First-principles data

When an unsupported c-HfO2(111) film (P-43m, 5 cation layers) (at -6% biaxial strain, bare, held to its symmetry) is calculated with one-shot HSE06 on r2SCAN+rVV10 orbitals and geometries (remark: not checked against measurements), the energy of the equally strained crystal that it was cut from relative to the bulk monoclinic (P21/c) phase without strain is 334.0 meV per cation.
When a polar o-phase (Pca21) ZrO2 (111) film with 5 layers of metal ions and vacuum on both sides (polar axis c, at -3% biaxial strain, bare, faces named by its polarization as cut) is calculated with one-shot HSE06 on r2SCAN+rVV10 orbitals and geometries (remark: not checked against measurements), the energy of the equally strained crystal that it was cut from relative to the bulk monoclinic (P21/c) phase without strain is 136.6 meV per cation.
When an unsupported (110) nanosheet comprising 6 cationic layers of t-Hf0.5Zr0.5O2 (P42/nmc) (indexed on a 3.6 × 3.6 × 5.2 Å cell, Hf and Zr in alternate planes, at -1.5% biaxial strain, bare) is calculated with r2SCAN+rVV10 (remark: not checked against measurements), the energy of the equally strained crystal that it was cut from relative to the bulk monoclinic (P21/c) phase without strain is 117.2 meV per cation.